Computed values

Q: What does rev-vdW-DF2 give for an ordered monolayer of the alkene C12H7F17 (Si-H* + R-CH=CH2 → Si-CH2CH2R*, R = 1H,1H,2H,2H-perfluorodecyl) on (110) face of Si with one Si–H bond per top-layer atom (remark: not checked against measurements; a small difference, which magnifies errors)?
A: The incremental reaction energy per added molecule (2.39 → 3.19 nm⁻², negative if exothermic) is -2.1 eV.